We ran vdW-DF3-opt2 on rhombohedral MgO3Se (R-3, no. 148) and found that its mean atomic volume is 13.0 Å3/atom.